First-principles data

## bare Ru(0001), reaction Cl* + H* → HCl (ligand's removal by adsorbed hydrogen; following HCl → Cl* + H*), 1.01 nm² cell
r²SCAN+rVV10 results
H-Cl distance at the transition state (a bond that the reaction forms): 1.33 Å
H-Ru distance at the transition state (a bond that the reaction breaks, shortest of 3): 2.71 Å
H-Ru distance at the transition state (a bond that the reaction breaks, longest of 3): 3.82 Å
Cl-Ru distance at the transition state (a bond that the reaction breaks, shortest of 3): 2.59 Å
Cl-Ru distance at the transition state (a bond that the reaction breaks, longest of 3): 3.96 Å
lower bound on the transition state's imaginary frequency: 234 cm-1

## a-Ta₂O₅ slab with a surface OH concentration of 4.7 per nm², reaction O-H* + HfCl4 → O-HfCl3* + HCl (first ligand exchange), computational cell spanning 1.27 nm^2
r²SCAN+rVV10 results
remark: one patch of a glass that a learned potential made
H-Cl distance at the transition state (a bond that the reaction forms): 1.44 Å
Hf-O distance at the transition state (a bond that the reaction forms): 2.04 Å
O-H distance at the transition state (a bond that the reaction breaks): 1.38 Å
Hf-Cl distance at the transition state (a bond that the reaction breaks): 2.88 Å
lower bound on the transition state's imaginary frequency: 410 cm-1

## amorphous SiO₂ surface bearing 4.1 OH groups per nm², reaction O-H* + SiMe3Cl → O-SiMe3* + HCl (SiMe3Cl = chlorotrimethylsilane), 1.45 nm² periodic slab model
r²SCAN+rVV10 results
remark: one patch of a glass that a learned potential made; the slab has a lower form
H-Cl distance at the transition state (a bond that the reaction forms): 2.11 Å
Si-O distance at the transition state (a bond that the reaction forms): 2.06 Å
H-O distance at the transition state (a bond that the reaction forms): 1.52 Å
O-H distance at the transition state (a bond that the reaction breaks, shorter of two): 0.98 Å
O-H distance at the transition state (a bond that the reaction breaks, longer of two): 1.01 Å
Si-Cl distance at the transition state (a bond that the reaction breaks): 2.56 Å

## H-terminated Si₀.₅Ge₀.₅(100)-(2×1) with one H per dimer atom, reaction Si-H* + HfCl4 → Si-HfCl3* + HCl (ligand exchange on a hydrogen-ended surface), 1.22 nm² simulation cell
r²SCAN+rVV10 results
remark: one random arrangement of the alloy
H-Cl distance at the transition state (a bond that the reaction forms): 1.37 Å
Hf-Si distance at the transition state (a bond that the reaction forms): 2.74 Å
Si-H distance at the transition state (a bond that the reaction breaks): 2.21 Å
Hf-Cl distance at the transition state (a bond that the reaction breaks): 2.77 Å
lower bound on the transition state's imaginary frequency: 281 cm-1

## β-Si3N4(0001) with 6.0 OH and 6.0 NH per nm², carrying the product of O-H* + MoCl5 → O-MoCl4* + HCl, reaction MoCl4* + H2 → MoHCl3* + HCl, 1.50 nm² periodic slab model
r²SCAN+rVV10 results
remark: the precursor's own reaction is doubtful; the slab has a lower form
H-Cl distance at the transition state (a bond that the reaction forms): 1.44 Å
Mo-H distance at the transition state (a bond that the reaction forms): 1.78 Å
H-H distance at the transition state (a bond that the reaction breaks): 1.08 Å
Mo-Cl distance at the transition state (a bond that the reaction breaks): 2.78 Å
lower bound on the transition state's imaginary frequency: 103 cm-1
zero-point correction to the transition-state energy (relative to the separated reactants): 0.11 eV

## chlorine-passivated germanium (001) surface with 2×1 periodicity, reaction H(g) + Cl* → HCl(g) (abstraction by a radical) at a surface Ge atom, 2.56 nm² simulation cell
r²SCAN+rVV10 results
H-Cl distance at the transition state (a bond that the reaction forms): 1.96 Å
Ge-Cl distance at the transition state (a bond that the reaction breaks): 2.21 Å
lower bound on the transition state's imaginary frequency: 431 cm-1

## hydroxylated wurtzite ZnO(10-10), with 3.0 terminal OH, 3.0 bridging OH and 3.0 H2O per nm², reaction O-H* + ZrCl4 → O-ZrCl3* + HCl (first ligand exchange), 1.34 nm² simulation cell
r²SCAN+rVV10 results
remark: other bonds change too; the saddle may be that of another motion
H-Cl distance at the transition state (a bond that the reaction forms): 1.31 Å
Zr-O distance at the transition state (a bond that the reaction forms): 1.94 Å
O-H distance at the transition state (a bond that the reaction breaks): 1.93 Å
Zr-Cl distance at the transition state (a bond that the reaction breaks): 3.04 Å
lower bound on the transition state's imaginary frequency: 675 cm-1

## otherwise unpassivated Ge(001)-(2×1), reaction H* + Cl* → HCl(g) (recombinative desorption) at the two atoms of one dimer (Ge-H and Sn-Cl), 2.56 nm² simulation cell
r²SCAN+rVV10 results
remark: the reference surface relaxed to a lower form
H-Cl distance at the transition state (a bond that the reaction forms): 1.49 Å
Ge-H distance at the transition state (a bond that the reaction breaks): 1.96 Å
Sn-Cl distance at the transition state (a bond that the reaction breaks): 2.75 Å
lower bound on the transition state's imaginary frequency: 287 cm-1

## amorphous RuO₂ film on Ru(0001) bearing 3.8 OH/nm² (model of the native oxide on Ru), reaction O-H* + MoOCl4 → O-MoOCl3* + HCl, 1.57 nm² periodic slab model
r²SCAN+rVV10 results
remark: its electronic state is in doubt; one patch of a glass that a learned potential made; other bonds change too
H-Cl distance at the transition state (a bond that the reaction forms): 1.47 Å
Mo-O distance at the transition state (a bond that the reaction forms): 1.87 Å
O-H distance at the transition state (a bond that the reaction breaks): 1.35 Å
Mo-Cl distance at the transition state (a bond that the reaction breaks): 2.70 Å
lower bound on the transition state's imaginary frequency: 897 cm-1
zero-point correction to the transition-state energy (relative to the separated reactants): -0.13 eV

## amorphous TiO₂ surface bearing 4.1 OH groups per nm², reaction O-H* + HfCpCl3 → O-Hf(C5H5)Cl2* + HCl (HfCpCl3 = trichloro(cyclopentadienyl)hafnium), 1.46 nm² periodic slab model
r²SCAN+rVV10 results
remark: one patch of a glass that a learned potential made
H-Cl distance at the transition state (a bond that the reaction forms): 1.42 Å
Hf-O distance at the transition state (a bond that the reaction forms): 2.19 Å
O-H distance at the transition state (a bond that the reaction breaks): 1.43 Å
Hf-Cl distance at the transition state (a bond that the reaction breaks): 3.28 Å
lower bound on the transition state's imaginary frequency: 277 cm-1
zero-point correction to the transition-state energy (relative to the separated reactants): -0.07 eV

## bare Ir(111) surface, reaction Cl* + H* → HCl (ligand's removal by adsorbed hydrogen; following HCl → Cl* + H*), 1.02 nm² simulation cell
r²SCAN+rVV10 results
H-Cl distance at the transition state (a bond that the reaction forms): 1.37 Å
H-Ir distance at the transition state (a bond that the reaction breaks): 2.25 Å
Cl-Ir distance at the transition state (a bond that the reaction breaks, shortest of 3): 2.58 Å
Cl-Ir distance at the transition state (a bond that the reaction breaks, longest of 3): 3.93 Å
lower bound on the transition state's imaginary frequency: 188 cm-1

## amorphous HfO₂ surface bearing 6.7 OH groups per nm², reaction O-H* + SiMe3Cl → O-SiMe3* + HCl (SiMe3Cl = chlorotrimethylsilane), 1.19 nm² periodic slab model
r²SCAN+rVV10 results
remark: one patch of a glass that a learned potential made
H-Cl distance at the transition state (a bond that the reaction forms): 2.22 Å
Si-O distance at the transition state (a bond that the reaction forms): 2.04 Å
O-H distance at the transition state (a bond that the reaction breaks): 0.97 Å
Si-Cl distance at the transition state (a bond that the reaction breaks): 2.36 Å
lower bound on the transition state's imaginary frequency: 113 cm-1
zero-point correction to the transition-state energy (relative to the separated reactants): 0.02 eV

## θ-TaN(0001), with a full layer of NH in the places of the next N, reaction N-H* + HfCl4 → N-HfCl3* + HCl (first ligand exchange), 0.89 nm² cell
r²SCAN+rVV10 results
H-Cl distance at the transition state (a bond that the reaction forms): 1.50 Å
Hf-N distance at the transition state (a bond that the reaction forms): 2.19 Å
N-H distance at the transition state (a bond that the reaction breaks): 1.42 Å
Hf-Cl distance at the transition state (a bond that the reaction breaks): 3.36 Å
lower bound on the transition state's imaginary frequency: 662 cm-1

## H-terminated Si(100)-(2×1) with one H per dimer atom, reaction Si-H* + MoCl5 → Si-MoCl4* + HCl (ligand exchange on a hydrogen-ended surface), 1.18 nm² simulation cell
r²SCAN+rVV10 results
H-Cl distance at the transition state (a bond that the reaction forms): 1.58 Å
Mo-Si distance at the transition state (a bond that the reaction forms): 2.86 Å
Si-H distance at the transition state (a bond that the reaction breaks): 1.83 Å
Mo-Cl distance at the transition state (a bond that the reaction breaks): 2.63 Å
lower bound on the transition state's imaginary frequency: 467 cm-1

## TiN(111), with a full layer of NH in the places of the next N, reaction N-H* + HfCl4 → N-HfCl3* + HCl (first ligand exchange), 0.93 nm² simulation cell
r²SCAN+rVV10 results
H-Cl distance at the transition state (a bond that the reaction forms): 1.49 Å
Hf-N distance at the transition state (a bond that the reaction forms): 2.20 Å
N-H distance at the transition state (a bond that the reaction breaks): 1.45 Å
Hf-Cl distance at the transition state (a bond that the reaction breaks): 3.41 Å
lower bound on the transition state's imaginary frequency: 622 cm-1

## a-InGaZnO₄ slab with a surface OH concentration of 6.9 per nm², reaction O-H* + SiHCl3 → O-SiHCl2* + HCl (first ligand exchange), computational cell spanning 1.16 nm^2
r²SCAN+rVV10 results
remark: one patch of a glass that a learned potential made
H-Cl distance at the transition state (a bond that the reaction forms): 1.94 Å
Si-O distance at the transition state (a bond that the reaction forms): 1.69 Å
O-H distance at the transition state (a bond that the reaction breaks): 1.02 Å
Si-Cl distance at the transition state (a bond that the reaction breaks): 2.68 Å

## hydroxylated monoclinic-phase ZrO₂ (001), bridging OH site density 7.5 per nm², reaction O-H* + HfCl4 → O-HfCl3* + HCl (first ligand exchange), 1.07 nm² simulation cell
r²SCAN+rVV10 results
remark: the saddle covers only a later part of the step
H-Cl distance at the transition state (a bond that the reaction forms): 1.44 Å
Hf-O distance at the transition state (a bond that the reaction forms): 2.03 Å
O-H distance at the transition state (a bond that the reaction breaks): 1.42 Å
Hf-Cl distance at the transition state (a bond that the reaction breaks): 3.45 Å
lower bound on the transition state's imaginary frequency: 521 cm-1

## Cu₂O(100) slab with 5.6 bridge-bonded OH per nm² (native Cu oxide model), reaction O-H* + HfCpCl3 → O-Hf(C5H5)Cl2* + HCl (HfCpCl3 = trichloro(cyclopentadienyl)hafnium), 1.43 nm² periodic slab model
r²SCAN+rVV10 results
H-Cl distance at the transition state (a bond that the reaction forms): 1.69 Å
Hf-O distance at the transition state (a bond that the reaction forms): 2.04 Å
O-H distance at the transition state (a bond that the reaction breaks): 1.11 Å
Hf-Cl distance at the transition state (a bond that the reaction breaks): 3.47 Å
lower bound on the transition state's imaginary frequency: 42 cm-1
zero-point correction to the transition-state energy (relative to the separated reactants): -0.07 eV